Computed values

We ran r²SCAN+U on orthorhombic CeU2O6 [#71] and found that its 400–700 nm absorption cross section per volume of a sphere in water in the small-particle limit is 2.2 μm²/μm³ and its 700–1350 nm absorption cross section per volume of a sphere in water in the small-particle limit is 3.4 μm²/μm³. When rhombohedral Mg2Pd4GaSn [#166] is calculated with r2SCAN meta-GGA, the 400–700 nm absorption cross section per volume of a sphere in water in the small-particle limit is 35 μm²/μm³ and the 700–1350 nm absorption cross section per volume of a sphere in water in the small-particle limit is 1.8 μm²/μm³. We ran r2SCAN meta-GGA on orthorhombic MoRu [#65] and found that its 400–700 nm absorption cross section per volume of a sphere in water in the small-particle limit is 6.2 μm²/μm³ and its 700–1350 nm absorption cross section per volume of a sphere in water in the small-particle limit is 2.2 μm²/μm³. We ran r2SCAN meta-GGA on hexagonal La3RhGa3Si2 [#189] and found that its 400–700 nm absorption cross section per volume of a sphere in water in the small-particle limit is 11 μm²/μm³ and its 700–1350 nm absorption cross section per volume of a sphere in water in the small-particle limit is 3.5 μm²/μm³. When cubic CaLaInGa [#216] is calculated with r2SCAN meta-GGA, the 400–700 nm absorption cross section per volume of a sphere in water in the small-particle limit is 17 μm²/μm³ and the 700–1350 nm absorption cross section per volume of a sphere in water in the small-particle limit is 6.0 μm²/μm³. We ran r²SCAN+rVV10 on tetragonal CdBi2 [#139] and found that its 400–700 nm absorption cross section per volume of a sphere in water in the small-particle limit is 19 μm²/μm³ and its 700–1350 nm absorption cross section per volume of a sphere in water in the small-particle limit is 2.4 μm²/μm³. When hexagonal CaRhSn [#189] is calculated with r2SCAN meta-GGA, the 400–700 nm absorption cross section per volume of a sphere in water in the small-particle limit is 22 μm²/μm³ and the 700–1350 nm absorption cross section per volume of a sphere in water in the small-particle limit is 4.8 μm²/μm³. We ran r2SCAN meta-GGA on Zr2V3Rh [R-3m] and found that its 400–700 nm absorption cross section per volume of a sphere in water in the small-particle limit is 13 μm²/μm³ and its 700–1350 nm absorption cross section per volume of a sphere in water in the small-particle limit is 2.8 μm²/μm³. When monoclinic Sc6Pt5Ga [#10] is calculated with r2SCAN meta-GGA, the 400–700 nm absorption cross section per volume of a sphere in water in the small-particle limit is 26 μm²/μm³ and the 700–1350 nm absorption cross section per volume of a sphere in water in the small-particle limit is 6.2 μm²/μm³. When Mg3Rh2Ga4 [C2/m] is calculated with r2SCAN meta-GGA, the 400–700 nm absorption cross section per volume of a sphere in water in the small-particle limit is 19 μm²/μm³ and the 700–1350 nm absorption cross section per volume of a sphere in water in the small-particle limit is 6.5 μm²/μm³. We ran r2SCAN meta-GGA on orthorhombic MgRh2Ir [#65] and found that its 400–700 nm absorption cross section per volume of a sphere in water in the small-particle limit is 13 μm²/μm³ and its 700–1350 nm absorption cross section per volume of a sphere in water in the small-particle limit is 2.4 μm²/μm³. We ran r2SCAN meta-GGA on NiRh2InC [P4/mmm] and found that its 400–700 nm absorption cross section per volume of a sphere in water in the small-particle limit is 17 μm²/μm³ and its 700–1350 nm absorption cross section per volume of a sphere in water in the small-particle limit is 5.7 μm²/μm³. When rhombohedral Hf2RuAl3 [#166] is calculated with r2SCAN meta-GGA, the 400–700 nm absorption cross section per volume of a sphere in water in the small-particle limit is 18 μm²/μm³ and the 700–1350 nm absorption cross section per volume of a sphere in water in the small-particle limit is 5.0 μm²/μm³. We ran r²SCAN+rVV10 on Sb2Se [P-3m1] and found that its 400–700 nm absorption cross section per volume of a sphere in water in the small-particle limit is 7.9 μm²/μm³ and its 700–1350 nm absorption cross section per volume of a sphere in water in the small-particle limit is 2.4 μm²/μm³. When tetragonal ordered YIr2Ge1.5Si0.5 [#115] is calculated with r2SCAN meta-GGA, the 400–700 nm absorption cross section per volume of a sphere in water in the small-particle limit is 18 μm²/μm³ and the 700–1350 nm absorption cross section per volume of a sphere in water in the small-particle limit is 6.2 μm²/μm³. We ran r2SCAN meta-GGA on hexagonal LaNi6Si4 [#187] and found that its 400–700 nm absorption cross section per volume of a sphere in water in the small-particle limit is 16 μm²/μm³ and its 700–1350 nm absorption cross section per volume of a sphere in water in the small-particle limit is 7.0 μm²/μm³. We ran r2SCAN meta-GGA on tetragonal Zr2Au3 [#129] and found that its 400–700 nm absorption cross section per volume of a sphere in water in the small-particle limit is 12 μm²/μm³ and its 700–1350 nm absorption cross section per volume of a sphere in water in the small-particle limit is 4.9 μm²/μm³. We ran r2SCAN meta-GGA on tetragonal Pd5InAl2 [#139] and found that its 400–700 nm absorption cross section per volume of a sphere in water in the small-particle limit is 25 μm²/μm³ and its 700–1350 nm absorption cross section per volume of a sphere in water in the small-particle limit is 5.0 μm²/μm³. We ran r2SCAN meta-GGA on C14 LuMg2 [P63/mmc] and found that its 400–700 nm absorption cross section per volume of a sphere in water in the small-particle limit is 24 μm²/μm³ and its 700–1350 nm absorption cross section per volume of a sphere in water in the small-particle limit is 3.9 μm²/μm³. We ran r2SCAN meta-GGA on orthorhombic YMgNi [#51] and found that its 400–700 nm absorption cross section per volume of a sphere in water in the small-particle limit is 19 μm²/μm³ and its 700–1350 nm absorption cross section per volume of a sphere in water in the small-particle limit is 5.6 μm²/μm³. We ran r2SCAN meta-GGA on tetragonal SrPt2Sn2 [#129] and found that its 400–700 nm absorption cross section per volume of a sphere in water in the small-particle limit is 31 μm²/μm³ and its 700–1350 nm absorption cross section per volume of a sphere in water in the small-particle limit is 5.0 μm²/μm³. We ran r2SCAN meta-GGA on MgHf2Zr [P4mm] and found that its 400–700 nm absorption cross section per volume of a sphere in water in the small-particle limit is 15 μm²/μm³ and its 700–1350 nm absorption cross section per volume of a sphere in water in the small-particle limit is 4.1 μm²/μm³. We ran r2SCAN meta-GGA on Ta2Nb5W [I4/mmm] and found that its 400–700 nm absorption cross section per volume of a sphere in water in the small-particle limit is 13 μm²/μm³ and its 700–1350 nm absorption cross section per volume of a sphere in water in the small-particle limit is 5.1 μm²/μm³. We ran r²SCAN+rVV10 on monoclinic Ba3Pd4Sb4 [#12] and found that its 400–700 nm absorption cross section per volume of a sphere in water in the small-particle limit is 21 μm²/μm³ and its 700–1350 nm absorption cross section per volume of a sphere in water in the small-particle limit is 8.9 μm²/μm³.